- amorphous Ga-Zn oxide (Ga:Zn = 5:1), H atom (neighbours Ga at 1.65 Å (which has 4 O), Ga at 1.95 Å (3 O); nearest O at 2.55 and 2.58 Å) at an O vacancy holding one H (charge 0; as H on metal; the missing O was bonded to 3 Ga; nearest metals Ga at 1.8 Å, Ga at 1.9 Å, Ga at 2.5 Å, Ga at 3.0 Å and Zn at 3.0 Å): LAK on r2SCAN geometries (remark: not checked against measurements; a learned potential made the glass; this form is never the stable one in HSE06) isotropic hyperfine coupling a_iso(¹H) 54.3 MHz, principal value of A(¹H) with the smallest magnitude 45.9 MHz, A_mid(¹H) (hyperfine principal value of intermediate magnitude) 47.6 MHz, principal value of A(¹H) with the largest magnitude 69.3 MHz
- amorphous In-Ga-Zn oxide (In:Ga:Zn = 2:3:1), H atom (neighbours Ga at 1.67 Å (which has 4 O); nearest O at 2.43 and 2.56 Å) at an O vacancy holding one H (charge 0; as H on metal; the missing O was bonded to 1 In, 2 Ga and 1 Zn; nearest metals Ga at 1.9 Å, Zn at 2.1 Å, Ga at 2.5 Å, In at 2.7 Å and Ga at 3.3 Å): HSE06 on r2SCAN geometries (remark: not checked against measurements; a learned potential made the glass; it may ionize in a larger cell; this form is never the stable one in HSE06) isotropic hyperfine coupling a_iso(¹H) 21.6 MHz, principal value of A(¹H) with the smallest magnitude 18.4 MHz, A_mid(¹H) (hyperfine principal value of intermediate magnitude) 18.9 MHz, principal value of A(¹H) with the largest magnitude 27.6 MHz